First-principles data

defect complex of an oxygen vacancy and an added fluorine atom near the a-Al2O3/a-InGaZn4O7 heterointerface, a-InGaZn4O7 side of interface 1, d = 6.4 Å by HSE06 hybrid DFT (remark: one site in one model; not checked against measurements) -> fluorine binding energy (positive when bound, relative to the free atom) for a charge-conserving reaction at q = +1 5.51 eV, binding energy of F relative to a free F atom (positive if bound), Fermi level at the CBM of amorphous InGaZn4O7 4.83 eV
hydroxylated monoclinic HfO2(-111), with 2.3 terminal OH and 2.3 bridging OH per nm², etch step *Hf + *OH + HF(g) + H2O(g) → *Hf-F + H2O(g) + H2O(g) (HF turning OH into H2O, with H2O as the proton's relay), 1.31 nm² cell by rev-vdW-DF2//r2SCAN+rVV10 (remark: not checked against measurements; a better way to the gas may need less; no saddle was found; the barrier from the intact adsorbed state is unknown) -> highest overall barrier between any state and a later state, with the desorption step counted 2.21 eV
ligand redistribution Rh(CH2CHCH2)3(g) + AlI3(g) → Rh(CH2CHCH2)2I(g) + Al(CH2CHCH2)I2(g) by PW6B95-D3(BJ)//ωB97X-D3(BJ) (remark: not checked against measurements) -> enthalpy of the singlet transition state for step 1 of 2 relative to the separated reactants at 298 K -52.3 kJ/mol
gaseous W(SiClF2)Cl4 by ωB97M-V//ωB97X-D3(BJ) -> 2S + 1 of the lowest-energy spin state 2
Si(100)-(2×1), with one Cl on each dimer atom, reaction SiH3Me → SiH2Me* + H* (opening one of the surface's Si-Si bonds; SiH3Me = methylsilane), 1.18 nm² cell, gas at 10 Pa by transition-state theory on HSE06-D3(BJ)//r2SCAN+rVV10 (remark: r2SCAN+rVV10 missed its lab check on sticking probabilities; a higher saddle may lie on the way; the product can fall back, so it assumes a further step that takes 1 s; with estimated vibrations) -> log10(r_net / s⁻¹) per site at 150 °C, competing reactions neglected -22.3, log10(r_net / s⁻¹) per site at 250 °C, competing reactions neglected -19.4, log10(r_net / s⁻¹) per site at 350 °C, competing reactions neglected -18.3, log10(r_net / s⁻¹) per site at 450 °C, competing reactions neglected -17.5
gaseous MoCpMe2, name: (cyclopentadienyl)dimethylmolybdenum by ωB97X-D3(BJ) (remark: a ground state's spin is unsure) -> net atomic charge of molybdenum in the Hirshfeld scheme 0.56 e, Hirshfeld charge of the cyclopentadienyl ligand -0.05 e, net charge on each methyl ligand from Hirshfeld population analysis -0.25 e, Hirshfeld N_α − N_β for the Mo atom 2.58, Hirshfeld spin on Cp 0.22, Hirshfeld spin density on each methyl ligand 0.1
scandium at the Σ5 [001](310) symmetrical tilt grain boundary in fcc copper, substituted for Cu, areal solute concentration 4.95 atoms/nm² by LAK + Landauer transport (remark: the same calculation in r2SCAN missed its lab check on pure metals' clean boundaries; may not be converged) -> ΔRA relative to the clean boundary 0.176 fΩ m², AR 0.333 fΩ m², average probability of electron reflection 27.6 %, Landauer conductance divided by cross-sectional area 0.8277 ×10¹⁵ S/m²
bare Ru(0001), (2,4-dimethylpentadienyl)(ethylcyclopentadienyl)ruthenium adsorbed on a full inhibitor layer of pyridine (bound by pyridine → pyridine*; 2.5 per nm²), less one molecule per cell,, 1.57 nm² cell by r2SCAN+rVV10 (remark: not checked against measurements) -> adsorption energy for molecular (undissociated) adsorption, negative if favourable -1.29 eV
the gas-phase dissociation LiI → Li + I by B2GP-PLYP-D3(BJ)//ωB97X-D3(BJ) (remark: not checked against measurements) -> bond cleavage energy at 0 K 3.45 eV
CNH(ads) → NH(ads) + C(ads) on mixed-terminated (Co/Si) CoSi(100) by optB88-vdW//rev-vdW-DF2 (remark: the same calculation in rev-vdW-DF2 missed its lab check) -> activation energy from the adsorbed reactant 1.96 eV
the gas-phase dissociative electron attachment e⁻ + WF5(NEt2) → WF5⁻ + NEt2 by PBE0-D3(BJ)//ωB97X-D3(BJ) (remark: not checked against measurements) -> 0 K thermochemical threshold energy 0.81 eV
IGZO (space group No. 10), Cr replacing Ga, Ga and Zn ordered in rows, charge +1, spin 1, about Cs symmetry, nucleus: O with 1 Cr at 1.81 Å, 1 Ga at 1.95 Å and 1 Zn at 2.06 Å, 1.81 Å from the atom with the most spin, mean of 2 alike by PBEsol on HSE06 geometries -> ¹⁷O isotropic hyperfine coupling constant 1.11 MHz, ¹⁷O axial hyperfine parameter b with A∥ = a + 2b -5.42 MHz, e²qQ/h for ¹⁷O 5.69 MHz, Voronoi spin population of the atom 0.032 electrons
solid AlF3 (space group R-3c), etch reaction AlF3(s) + PMe3(g) → AlF3(PMe3)(g) by ωB97M-V//r2SCAN+rVV10 (remark: only r2SCAN+rVV10 has a lab check's verdict) -> ΔE_overall per atom removed 1.72 eV
gaseous CrO(OH), name: hydroxooxochromium by binary-encounter-Bethe (BEB) theory on Hartree-Fock orbitals with an ωB97M-V threshold (remark: not checked against measurements; its ionization threshold is unsure; Hartree-Fock's electronic state may differ from DFT's) -> total electron impact ionisation cross-section at 70 eV 5.96 Å², total electron impact ionisation cross-section at 100 eV 6.21 Å², total electron impact ionisation cross-section at 200 eV 5.54 Å², total electron impact ionisation cross-section at 500 eV 3.60 Å², total electron impact ionisation cross-section at 1000 eV 2.28 Å²
OH-terminated α-cristobalite SiO2(101) bearing 4.9 single Si–OH groups per square nanometer, surface O atom (bonded to H and Si, and to Hf of the adsorbate; 0.1 Å above the adsorbate-free surface's top heavy atom) beside the adsorbed product of the step O-Hf(C5H5)(NMe2)2* + H → O-Hf(C5H5)(NMe2)* + HNMe2 (earlier: HfCp(NMe2)3 binds at O-H and loses NMe2 as HNMe2), coverage = 0.61/nm2 by PBEsol ΔSCF on r2SCAN+rVV10 geometries (remark: its lab check passed, but had no case like this; the product may have lower forms; less sure, as electrons probably drifted into a level that the hole pulls down) -> O 1s core-level binding energy (CLBE, from the surface's pre-adsorption vacuum level, aligned to one measured peak) 538.98 eV, oxygen 1s core-electron binding energy shift (ΔCEBE) from the same level in the substrate 1.04 eV
gas-phase electron-impact dissociative ionization Te(SH) + e⁻ → SH⁺ + Te + 2e⁻ by r2SCAN-D4//ωB97X-D3(BJ) (remark: not checked against measurements) -> 0 K thermochemical threshold energy 12.74 eV
dihafnium silicide (space group No. 140), structure optimized with r2SCAN by r2SCAN meta-GGA -> v_F (Fermi-surface average) 5.37 ×10⁵ m/s
single gas-phase pair of neutral S and Sc atoms, lowest-lying state found, central collision (b = 0), energy in the centre-of-mass frame by scalar-relativistic LDA (remark: not checked against measurements) -> minimum internuclear distance at a collision energy of 1000 eV 0.4518 Å, minimum internuclear distance at a collision energy of 3000 eV 0.2944 Å
gas-phase dissociative electron attachment e⁻ + ZrCp(NH2)2 → Zr(NH2)2⁻ + Cp by PBE0-D3(BJ)//ωB97X-D3(BJ) (remark: not checked against measurements) -> 0 K thermochemical threshold energy 4.08 eV
dissociative electron attachment to gas-phase CHFClI yielding H⁻ and CFClI by ωB97M-V//ωB97X-D3(BJ) (remark: not checked against measurements) -> 0 K thermochemical threshold energy 3.30 eV
aqueous cleavage of the Si-N bond of Si(OH)2-NH in the ring Si(OH)2NH(SiH2NH) (a cluster model of silicon nitride) by F⁻, plus 3 explicit H2O, etchant conc. 1 M, proceeding associatively by ωB97M-V/C-PCM//B3LYP-D4 (remark: this method missed its lab check; the change with temperature is unreliable; ωB97M-V's Si-N barriers are far below those from measured etch rates) -> common logarithm of the transition-state theory (TST) rate per bond per second in 1 molar etchant at 80 °C 5.8
(111) surface of rhodium carrying 4.0 F per nm² on the terrace, etch step *RhF2 + *F → RhF3(g) (the Rh is an adatom, and takes F from the terrace), 0.99 nm² slab cell by rev-vdW-DF2//r2SCAN+rVV10 (remark: not checked against measurements; its electronic state is in doubt; r2SCAN+rVV10's magnetism here may be an artefact; the open-shell product is less sure) -> highest overall barrier between any state and a later state, with the desorption step counted 3.60 eV
BHN(CH3)2 adsorbed on the Mo (110) facet by RPBE//rev-vdW-DF2 (remark: the same calculation in rev-vdW-DF2 missed its lab check) -> formation energy (gas-phase reference states: BH3, NH3, CH4, H2) -0.11 eV
dissociation of MoO2(OH)⁺ into MoO2 and OH⁺ in the gas phase by ωB97M-V//ωB97X-D3(BJ) (remark: not checked against measurements) -> fragmentation energy at 0 K 8.78 eV